Computed values

Task: estimate the DFT (r2SCAN) result for Cd_{Si} in beta-Si3N4 (M_tot = 1 μ_B at q = +1, M_tot = 2 μ_B at q = 0) (remark: the spin is unsure; a lower electronic state was found; one charge would lose its carrier to a band; such values missed their lab check).
Answer: reorganisation energy λ for q = 0, starting at the q = +1 equilibrium geometry 3.77 eV

Q: What does DFT (r2SCAN) give for Mg_{Si} in 4H-SiC (Si_k site, net magnetic moment 1 μB when the charge is -1 and 0 μB when it is -2) (remark: such values missed their lab check)?
A: The reorganisation energy λ for q = -1, starting at the q = -2 equilibrium geometry is 0.20 eV, the SHR in charge state -1, from the geometry of charge state -2 is 2.7, the ħΩ (charge -1, -1/-2 configuration coordinate) is 55 meV, the reorganisation energy λ for q = -2, starting at the q = -1 equilibrium geometry is 0.29 eV, the SHR in charge state -2, from the geometry of charge state -1 is 3.7 and the ħΩ (charge -2, -1/-2 configuration coordinate) is 69 meV.

Task: estimate the DFT (r2SCAN) result for Re_{Si} in alpha-quartz SiO2 in P3221, No. 154 (spin state with total moment 4 μB for defect charge -1 and 3 μB for defect charge -2, metastable form of the defect at charge -1) (remark: a lower electronic state was found; such values missed their lab check).
Answer: reorganisation energy λ for q = -1, starting at the q = -2 equilibrium geometry 2.77 eV

Q: What does DD-r2SCAN give for H_{i}–H_{i} in monoclinic HfO2 (spin state with total moment 1 μB for defect charge +1 and 0 μB for defect charge 0, metastable form of the defect at charge +1) (remark: one charge is never the lowest (negative U); such values missed their lab check)?
A: The reorganisation energy λ for q = 0, starting at the q = +1 equilibrium geometry is 4.60 eV.

Q: What does HISS give for Cu_{Si} in Si (M_tot = 1 μ_B at q = 0, M_tot = 0 μ_B at q = -1) (remark: the spin is unsure; a lower electronic state was found; such values missed their lab check)?
A: The reorganisation energy λ for q = 0, starting at the q = -1 equilibrium geometry is 0.24 eV, the SHR in charge state 0, from the geometry of charge state -1 is 14, the ħΩ (charge 0, 0/-1 configuration coordinate) is 17 meV, the reorganisation energy λ for q = -1, starting at the q = 0 equilibrium geometry is 0.46 eV, the SHR in charge state -1, from the geometry of charge state 0 is 22 and the ħΩ (charge -1, 0/-1 configuration coordinate) is 21 meV.